First-principles data

formula, space group, system, method, remark, result, measured
Al₅GaSb₆, "Pm, #6", "neutral Al_{Sb} (site 6 of 6), 24 atoms per supercell", mBJ, -, computed HOMO-LUMO energy gap ΔEHL 0.000 eV, -
Al₂As₅B₃InSb, "Cm, #8", -, PET-OMat-S (machine-learned potential), -, enthalpy of formation 0.1 eV per atom, -
Al (aluminum), "Fm3̄m, #225", -, rSCAN, -, "near-Fermi-level density of states (DOS, window half-width ≈ 0.4 eV) 0.372 states/eV per atom", -
AsCd₂Cl(112̄0) surface, "P3m1, #156", 4.4 Å slab, hybrid DFT (HSE06), -, ionization energy 6.0 eV, -
demicheleite-(Br) (BiSBr), Pnma, "Te substituting for Br, 12.5% Te", PBE+D3(BJ), -, lattice parameter along the a axis 8.195 Å; b 4.068 Å; unit-cell parameter c 9.686 Å; mean distance between the dopant and its 2 nearest neighbours 3.102 Å; relative change in mean atomic volume 0.495 %, -
ordered W₀.₇₅Mo₀.₂₅S₂, "P6̄m2, #187", "neutral Vac_{Mo}, 48 atoms per supercell", PBE+D3(BJ), "doubtful: the moment doesn't fit the electron count, so bands are partly filled on this k-mesh", net spin magnetic moment per cell 1.772 μ_B; maximum site-projected spin moment 0.247 μ_B, -
BiSI (bismuth sulfoiodide), "Pnma, #62", "neutral Vac_{S}, 24 atoms per supercell", AM05, -, computed width of the largest electronic gap close to EF 1.536 eV; computed HOMO-LUMO energy gap ΔEHL 1.536 eV, undoped BiSI (Pnma): optical gap 1.58 eV (light polarised E perpendicular to c)
WC-type niobium nitride(112̄0) surface, "P6̄m2, #187", 8.7 Å slab, rev-vdW-DF2, -, computed band gap 0.0 eV, "bulk NbN (δ, cubic, Fm-3m): band gap 0 eV (a metal, no gap)"
anti-Ruddlesden-Popper OSb₂Sr₄(100) surface, -, 4.9 Å slab, PBE+D4, -, ionization energy 3.0 eV, -
ordered Hf₀.₅Zr₀.₅N, "P6̄m2, #187", -, DFT (PBE), -, enthalpy of formation -1.7 eV per atom, -
C₂Hf₂N₃Nb₂Ti, "Imm2, #44", -, DFT (r2SCAN), -, mass density 9.811 g cm⁻³; average nearest-neighbor distance 2.205 Å; lattice parameter along the a axis 3.159 Å; b 4.433 Å; unit-cell parameter c 15.88 Å; mean separation ⟨d⟩ between titanium and its 6 closest neighbors 2.213 Å, -
Ta3Pb, Pm-3n, -, PET-OMat-S (machine-learned potential), -, enthalpy of formation 0.3 eV per atom, -
half-Heusler FeSbTa, -, -, DFT (PBEsol), doubtful: it includes the strain energy of another functional's geometry, enthalpy of formation -0.4 eV per atom, -
Sr3As4, Fdd2, -, DFT (PBEsol), -, computed band gap 0.5 eV, -
Se₂Te, "P4₃2₁2, #96", "neutral Vac_{Te}, 24-atom host supercell, Se-rich regime", DFT (r2SCAN), doubtful: it includes the strain energy of another functional's geometry, formation enthalpy 0.6 eV, -
Pt₃Se₄Te₂, "P3m1, #156", "2D form, 1 ML", vdW-DF-cx, -, "near-Fermi-level density of states (DOS, window half-width ≈ 0.2 eV) 0.266 states/eV per atom", -